At the PBE0-D3(BJ)/SMD//B3LYP-D4 with no outer waters level, the aqueous conversion of [Zn(C2H2N3)(H2O)5]⁺ (octahedral, singlet, ligand bound by 1 ring N) to [Zn(C2H3N3)(OH)(H2O)3]⁺ (trigonal bipyramidal, singlet, ligand bound by 1 ring N, protonated at ring N) (balanced by liquid water; ligand, in any protonation state: 1,2,3-triazole) (remark: not checked against measurements) shows a standard Gibbs energy change at 25 °C of 14.6 kJ/mol. At the r²SCAN+rVV10 level, monoclinic P21/c ZrO2 with Si replacing 12.5% of the cations, the Si filling neighbouring cation planes one after another, normal to the polar phase's c axis (no external stress, supercell composition Zr28Si4O64) (remark: not checked against measurements; the monoclinic phase is strongly distorted) shows a shortest edge of the pseudocubic cell of 5.020 Å, a middle edge of the pseudocubic cell of 5.136 Å and a longest edge of the pseudocubic cell of 5.377 Å. At the HSE06-D3//r²SCAN+rVV10 level, ZrCp2Cl2 adsorbed on α-cristobalite SiO2(101) with 4.9 single silanols per nm² (coverage 0.61 × 10¹⁴ cm⁻², molecular state) (remark: the same calculation in r2SCAN+rVV10 missed its lab check) shows an adsorption energy (negative if bound) of -1.01 eV. At the LAK on r²SCAN geometries level, an H atom (neighbours Zn at 1.69 Å (which has 3 O), In at 2.21 Å (5 O); nearest O at 2.69 and 2.71 Å) at an O vacancy holding one H (charge 0; as H on metal; the missing O was bonded to 1 In, 1 Ga and 1 Zn; nearest metals Zn at 1.8 Å, In at 2.4 Å, Ga at 2.8 Å, In at 3.2 Å and Zn at 3.4 Å) in a-InGaZnO4 at a low density of 5.53 g/cm³ (remark: not checked against measurements; a learned potential made the glass; it may ionize in a larger cell; this form is never the stable one in HSE06) shows an isotropic ¹H hyperfine coupling of 31.5 MHz, a principal ¹H hyperfine value (smallest in size) of 29.7 MHz, a principal ¹H hyperfine value (middle in size) of 30.2 MHz and a principal ¹H hyperfine value (largest in size) of 34.7 MHz. According to rev-vdW-DF2, the reaction Rh(CH3CH(CH2)CH3)(CO)2* → Rh(CH3C(CH2)CH3)(CO)2* + H* on Al/Rh-terminated RhAl(110) (remark: the barrier may be too low, as DFT didn't follow the whole path) has a C-H distance in the transition state (breaking bond) of 1.57 Å, a magnitude of the transition state's imaginary frequency (rigid slab) of 619 cm-1, a net Bader charge on the adsorbate in the transition state of -0.86 e and a zero-point correction to the forward barrier of -0.13 eV. According to RPBE//rev-vdW-DF2, the reaction RuCl* → Ru* + Cl* on Al-terminated RuAl(100) precovered with 5.6 CH3 per nm² (lateral cell area: 1.07 nm²) has an activation barrier from the adsorbed reactant of 0.05 eV, a reverse activation barrier from the separately adsorbed products of 0.31 eV and an energy of the transition state less that on the clean surface, both relative to the gas of 0.47 eV. According to r²SCAN-D4//ωB97X-D3(BJ), the gas-phase dissociative ionization e⁻ + SbH2Ph → SbH2 + Ph⁺ + 2 e⁻ (remark: not checked against measurements) has a thermochemical threshold energy at 0 K of 10.80 eV. According to optB88-vdW//rev-vdW-DF2, the reaction CCH2CH2C* → 2 CH2C* on Ir(111) (remark: the same calculation in rev-vdW-DF2 missed its lab check) has an activation barrier from the adsorbed reactant of 1.48 eV.